bare W(110) surface relative to amorphous HfO$_2$ with 6.7 OH nm⁻², initial uptake of MoO2Cl2 after the inhibitor 3-hexyne (100 Pa; a layer with a one-molecule gap in each cell wherever it stays), at 10 Pa precursor / transition-state theory on r²SCAN+rVV10 (no better than guessing on published processes) (remark: this method missed its lab check on sticking probabilities; first steps on ideal surfaces, not a film's selectivity; one patch of a glass that a learned potential made; this approach missed its lab check on selectivity; uptake on W(110) may be too high) / log10(R_W(110)/R_HfO$_2$) for uptake at 250 °C: 0.0 / log10(R_W(110)/R_HfO$_2$) for uptake at 400 °C: 0.0 / log10(R_W(110)/R_HfO$_2$) for uptake at 550 °C: 0.0